the reaction AlH2(dmap)* → AlH2* + dmap* on Al-terminated θ-CuAl2(001), dmap: 1-dimethylamino-2-propoxide
functional: harmonic transition-state theory on optB88-vdW//rev-vdW-DF2
remark: the same calculation in rev-vdW-DF2 missed its lab check on barriers; DFT didn't follow the whole path
base-10 logarithm of the forward reaction rate constant in s⁻¹ at 200 °C: 0.7
base-10 logarithm of the forward reaction rate constant in s⁻¹ at 300 °C: 3.0
base-10 logarithm of the forward reaction rate constant in s⁻¹ at 400 °C: 4.5
300 °C reverse rate constant per site at unit coverages, log10(k/s⁻¹): 5.0
log10 of the probability of reaction per surface impingement from the gas at 300 °C: 0.0

the gas-phase ion-pair formation e⁻ + ZnF(acac) → Zn(acac)⁺ + F⁻ + e⁻, acac: acetylacetonato
functional: B2GP-PLYP-D3(BJ)//ωB97X-D3(BJ)
remark: not checked against measurements
thermodynamic threshold (T = 0 K): 8.73 eV

amorphous HfO$_2$ film surface with an areal OH density of 6.7/nm², reaction [C4H4N]* + HfCl4 → Cl* + [C4H4N]HfCl3 at a full inhibitor layer of pyrrole (bound by pyrrole + OH* → C4H4N* + H2O; 3.3 per nm²), 1.19 nm² cell
functional: ωB97M-V//r2SCAN+rVV10
remark: not checked against measurements; from a constrained structure, not a true saddle; one patch of a glass that a learned potential made; the products lie above the transition state
transition-state level, with the zero of energy at the separated reactants: -0.65 eV

beta-Si$_3$N$_4$, pair made of an O dopant on a N site and a B dopant on a Si site (ON–BSi), charge -1, spin 1/2, on the N site with 3 Si at a mean 1.74 Å, about C1 symmetry, nucleus: Si with 4 N at 1.71 to 1.74 Å, 4.56 Å from the atom with the most spin
functional: hybrid DFT (HSE06)
remark: this charge is never the stable one; the isotropic part lacks core polarization
isotropic HFCC of ²⁹Si: -44.2 MHz
²⁹Si anisotropic hyperfine parameter b (with A∥ = a + 2b): -2.30 MHz